{"compound": "orthorhombic LaY7O12", "space_group": "No. 24", "method": "DFT (r2SCAN)", "rms displacement along one axis at 298 K (La) [Å]": 0.066, "rms displacement along one axis at 298 K (Y) [Å]": 0.064, "rms displacement along one axis at 298 K (O) [Å]": 0.077}
{"compound": "rhombohedral YMn3(BO3)4", "space_group": "No. 146", "system": "600 K", "method": "r²SCAN+U", "cubic forces at classical thermal displacements percent of harmonic": 19, "four phonon percent of heat carrying phonons scattering": 10, "tunnelling percent of conductivity": 38}
{"compound": "monoclinic KYSiS4", "space_group": "No. 4", "system": "hole carriers", "method": "r²SCAN+SOC", "Seebeck coefficient at 900 K (doping 1e+18 per cm³) [μV/K]": 778, "Seebeck coefficient at 900 K (doping 1e+19 per cm³) [μV/K]": 579, "Seebeck coefficient at 900 K (doping 1e+20 per cm³) [μV/K]": 382, "Seebeck coefficient at 900 K (doping 1e+21 per cm³) [μV/K]": 188}
{"compound": "tetragonal Cu2ZnO4", "space_group": "No. 141", "system": "conduction electrons", "method": "HSE06+SOC", "highest power factor over relaxation time (300 K) [×10¹⁰ W/(m K² s)]": 23, "highest power factor over relaxation time (600 K) [×10¹⁰ W/(m K² s)]": 57, "highest power factor over relaxation time (900 K) [×10¹⁰ W/(m K² s)]": 89}